DFT results

Task: estimate the DFT (LDA) result for sulfur (space group P3₂21) (+1.5% [0001] uniaxial strain, lateral dimensions fixed).
Answer: computed bandgap 1.95 eV
In the lab, unstrained S (Fddd) shows a band gap of 2.65 eV (298 K).